Calculated properties

formula  space group  system  method  remark  result
one Ar atom on free-standing monolayer 1H-MoS2 with O in place of one S of the upper face  -  in its physisorption well on the upper side  r2SCAN+rVV10  -  calculated occupied–unoccupied gap at the Brillouin-zone centre (81-atom periodic sheet) 1.68 eV
disilicon dinitride oxide  Cmc21  Si-site Nb  G0W0@r2SCAN + r2SCAN relaxation energies  less sure for a partly filled d or f shell; the host's gap may be too narrow; not converged with the cell's size; not checked against measurements  (0/1+) CTL above the VBM 3.69 eV
layered hexagonal (held flat) ZnO  -  clamped to the wurtzite phase's (0001) plane at +1% biaxial strain  DFT (LDA)  not checked against measurements  a 3.219 Å; c-axis lattice parameter 4.729 Å
non-crystalline In–Ga–Zn oxide with [In]:[Ga]:[Zn] = 1:1:2  -  In atom (bonded to 6 O; 2.70 Å from the defect) at interstitial H (charge -1; as a hydroxyl; nearest metals Ga at 2.5 Å, In at 2.7 Å, Ga at 2.8 Å, In at 3.0 Å and Zn at 3.1 Å)  LAK on r2SCAN geometries  such values missed their lab check, which had only other elements; a learned potential made the glass; the structure isn't a minimum in HSE06; metals trap two of the electrons, and in HSE06 such forms are almost never as stable as charge +1; includes a lasting rearrangement of the glass  indium-115 quadrupolar coupling C_Q 173 MHz
bare Co(0001) slab  -  surface Co atom (bonded to 9 Co, and to 3 C of the adsorbate; 0.3 Å above the adsorbate-free surface's top heavy atom) beside intact adsorbed hexafluorobutadiene, θ = 1.19 nm⁻²  PBEsol ΔSCF on r2SCAN+rVV10 geometries  its lab check passed, but had no case like this; its calibration, in a metal, may not carry over; about the mean of a spin-split line  Co 2p3/2 core-level binding energy (CLBE, Fermi-level reference, aligned to one measured peak) 778.47 eV
β-Si3N4(0001) with 6.0 NH2 and 6.0 NH per nm²  -  reaction N-BCl2* + N2H4 → N-BCl(NHNH2)* + HCl (co-reactant's ligand exchange; following N-H* + BCl3 → N-BCl2* + HCl; the grafted B is bonded to one NH of the surface), 1.50 nm² cell  ωB97M-V//r2SCAN+rVV10 with a CCSD(T) cluster correction  not checked against measurements  adsorption energy prior to reaction, negative for binding -1.13 eV; net reaction energy including product desorption, from separated reactants to separated products -0.32 eV; reaction energy from separated reactants to adsorbed products, before desorption -0.57 eV; desorption energy of the volatile product 0.26 eV
dissociative electron ionisation of an isolated IrOI2 molecule giving neutral IrI2, O⁺ and 2 outgoing electrons  -  -  CCSD(T)//ωB97X-D3(BJ)  not checked against measurements; a large triples correction  thermodynamic energy threshold E_thr at 0 K 17.96 eV
decomposition of adsorbed cyclo[CH2CH2CH2CH2CH] to adsorbed cyclo[CH2CH2CH2CHCH] and adsorbed H on Si-terminated IrSi(011) (cell axes b < a < c)  -  -  RPBE//rev-vdW-DF2  not checked against measurements  surface reaction energy ΔE, each adsorbate in its own cell 0.42 eV
O vacancy with added NH near the interface of amorphous Al2O3 on bixbyite In2O3(001)  -  0.1 Å into the a-Al2O3 from interface 1  TASK  one site in one model; one charge is only metastable; the same calculation in HSE06 missed its lab check  E_V-referenced ε(+2/+1) of bixbyite In2O3 -0.16 eV
Σ13 [-111](431) symmetric tilt boundary in CsCl-type RhAl  -  -  DFT-r2SCAN  not checked against measurements  interfacial work of separation 2.87 J m-2
O atom occupying the B lattice site of a freestanding h-BN single layer  -  -  DFT-HSE06  the same atoms are lower as another defect; the conduction band edge is a weakly bound state; such values missed their lab check  (0/1+) CTL below the CBM 5.35 eV; (1-/0) CTL below the CBM 2.14 eV
the reaction CHCHC(O)CHCC* + O* → CCHC(O)CHCC* + OH* on Rh(211)  -  -  optB88-vdW//rev-vdW-DF2  not checked against measurements  surface reaction energy ΔE, each adsorbate in its own cell -0.36 eV